Computed values

## rhombohedral InSc₃Se₆ (R3, No. 146)
AM05 results
remark: doubtful: it includes the strain energy of another functional's geometry
formation energy: -1.40 eV/atom

## Zn2Sn2Ge2P2BiAs (P1), 2 + 2 superlattice
DFT-HSE06 results
formation energy: 0.03 eV/atom

## tetragonal BaCdSb₂ (P4/nmm, No. 129)
DFT-HSE06 results
formation energy: -0.73 eV/atom

## orthorhombic MoPd₂Pt₂W (Pmm2, No. 25), 1/1 SL
MACE-MPA-0 (machine-learned potential) results
formation energy: -0.26 eV/atom

## tetragonal Pt₂Sc₃Ti (P4/mmm, No. 123)
MACE-MPA-0 (machine-learned potential) results
formation energy: -0.78 eV/atom

## tetragonal Al₆NbTa (P4/nmm, No. 129), 2/2 SL
DFT-PBEsol results
formation energy: -0.38 eV/atom

## orthorhombic MoN₂TiV₂ (Imm2, No. 44)
DFT-PBEsol results
formation energy: -0.97 eV/atom

## orthorhombic Al₄Mg₄SiZn (Pmma, No. 51), 2/2 SL
WC results
remark: doubtful: it includes the strain energy of another functional's geometry
formation energy: 0.03 eV/atom

## In4SeS (R3m), 1 + 1 superlattice
LAK results
remark: doubtful: it includes the strain energy of another functional's geometry
formation energy: -0.40 eV/atom

## tetragonal F₂OTa (P4/mmm, No. 123)
RPA@r2SCAN results
formation energy: -2.78 eV/atom

## hexagonal Cs₅KSb₂ (P6̄m2, No. 187)
PET-OMat-S (machine-learned potential) results
formation energy: -0.38 eV/atom

## Nb2CrIr (P4/mmm)
RPA@r2SCAN results
formation energy: -0.24 eV/atom

## cubic AlFeIrTi (F4̄3m, No. 216)
RPA@r2SCAN results
formation energy: -0.82 eV/atom

## tetragonal Ga₂S₂Te (I4₁md, No. 109)
AM05 results
formation energy: -0.61 eV/atom

## tetragonal Co₃MoPt₄ (I4/mmm, No. 139)
PET-OMat-S (machine-learned potential) results
formation energy: -0.14 eV/atom

## tetragonal NaPoSe₂ (I4₁/amd, No. 141)
DFT-PBEsol results
formation energy: -0.54 eV/atom

## YNi2In (Pmma)
DFT-HSE06 results
remark: doubtful: it includes the strain energy of another functional's geometry
formation energy: -0.46 eV/atom

## monoclinic As₂TaW (P2₁/c, No. 14), 2/2 SL
DFT-r2SCAN results
formation energy: -0.29 eV/atom

## InGaBiAs (P-4m2), 2 + 2 superlattice
DFT-r2SCAN results
formation energy: -0.16 eV/atom

## tetragonal AsSU (P4/nmm, No. 129)
DFT-r2SCAN results
formation energy: -1.50 eV/atom

## hexagonal GeHf₂Ru₂Si (P6̄m2, No. 187), 1/1 SL
RPA@r2SCAN results
formation energy: -0.59 eV/atom

## hexagonal FeHf₃Se₂Zr₃ (P6̄2m, No. 189), 1/1 SL
DFT-HSE06 results
formation energy: -0.58 eV/atom

## orthorhombic AuPdSn₈ (C222, No. 21), 1/1 SL
SCAN results
formation energy: -0.13 eV/atom

## hexagonal Cu₃Ni₃Sn₂ (P6̄m2, No. 187), 1/1 SL
PET-OMat-S (machine-learned potential) results
formation energy: -0.09 eV/atom